Formula	System	Functional	Remark	ΔH(298 K) relative to separated reactants [kJ/mol]
reactant adduct in the vapor-phase protolysis step Ta(CH$_3$)$_3$(OH)Cl + H$_2$O → Ta(CH$_3$)$_3$(OH)$_2$ + HCl	spin-zero state	r2SCAN-D4//ωB97X-D3(BJ)	not checked against measurements	-22.8
reactant complex of the gas-phase abstraction Ti(CH3)2Cp2 + OH → Ti(CH2)(CH3)Cp2 + H2O	doublet state	PW6B95-D3(BJ)//ωB97X-D3(BJ)	not checked against measurements	-11.0
the product complex of the gas-phase abstraction VOCl3 + CH3 → VOCl2 + CH3Cl	doublet	ωB97M-V//ωB97X-D3(BJ)	not checked against measurements	-150.5
intermediate of the gas-phase ligand exchange Mo(N(CH3)2)4 + SiH2I2 → Mo(N(CH3)2)3I + SiH2IN(CH3)2	in the singlet state, with the new bonds and those yet to be cleaved	PBE0-D3(BJ)//ωB97X-D3(BJ) (ωB97X-V for some structures)	not checked against measurements	-5.6
the reactant complex of the gas-phase addition W((CH3)3CN)2(N(CH3)2)2 + CH3OH → W((CH3)3CNH)((CH3)3CN)(N(CH3)2)2(CH3O)	singlet	r2SCAN-D4//ωB97X-D3(BJ)	not checked against measurements	-28.1
reactant adduct in the vapor-phase protolysis step WOF$_4$ + PH$_3$ → WO(PH$_2$)F$_3$ + HF	spin-zero state	PBE0-D3(BJ)//ωB97X-D3(BJ)	not checked against measurements	-45.8
the product complex of the gas-phase protolysis MnCp2 + HCl → MnCpCl + CpH	sextet	ωB97M-V//ωB97X-D3(BJ)	not checked against measurements; a ground state's spin is unsure	-86.7
reactant complex of the gas-phase protolysis Pt(CH3)2(cod) + H2O2 → Pt(CH3)(OOH)(cod) + CH4	singlet; cod: 1,5-cyclooctadiene	r2SCAN-D4//ωB97X-D3(BJ)	not checked against measurements	-32.7
reactant adduct in the vapor-phase protolysis step Hf(NH$_2$)$_2$Cl$_2$ + NH$_3$ → Hf(NH$_2$)$_3$Cl + HCl	spin-zero state	PBE0-D3(BJ)//ωB97X-D3(BJ)	not checked against measurements	-78.6
the reactant complex of the gas-phase protolysis SiF(OCH3)3 + HF → SiF2(OCH3)2 + CH3OH	singlet	r2SCAN-D4//ωB97X-D3(BJ)	not checked against measurements	-36.1
reactant adduct in the vapor-phase protolysis step Ni(CH$_3$O)Cl + CH$_3$OH → Ni(CH$_3$O)$_2$ + HCl	S = 1	PW6B95-D3(BJ)//ωB97X-D3(BJ)	not checked against measurements	-67.0
reactant complex of the gas-phase ligand exchange Rh(MeCp)(chd) + Al(CH3)3 → Rh(CH3)(chd) + Al(MeCp)(CH3)2	singlet; chd: 1,3-cyclohexadiene	ωB97M-V//ωB97X-D3(BJ)	not checked against measurements	-30.9
reactant adduct in the vapor-phase protolysis step BCl$_3$ + CH$_3$CH$_2$OH → BCl$_2$OCH$_2$CH$_3$ + HCl	spin-zero state	PW6B95-D3(BJ)//ωB97X-D3(BJ)	not checked against measurements	-48.4
post-reaction complex of the gas-phase protolysis MoH$_3$Cl$_2$ + H$_2$ → MoH$_4$Cl + HCl	doublet state	PBE0-D3(BJ)//ωB97X-D3(BJ)	not checked against measurements	106.5
the reactant complex of the gas-phase abstraction IrCl(CO)3 + SiH3 → Ir(CO)3 + SiH3Cl	doublet	ωB97M-V//ωB97X-D3(BJ)	not checked against measurements; strong spin-orbit coupling is left out	-151.1
initial complex of SnHCl with BH$_3$ on the gas-phase ligand-exchange pathway to SnH$_2$ + BH$_2$Cl	spin-zero state	ωB97M-V//ωB97X-D3(BJ)	not checked against measurements	-142.9
the reactant complex of the gas-phase ligand exchange Cu(acac)2 + SiH2I2 → Cu(acac)I + SiH2IOC(CH3)(CHC(CH3)(O))	doublet; acac: acetylacetonate	r2SCAN-D4//ωB97X-D3(BJ)	not checked against measurements	-24.0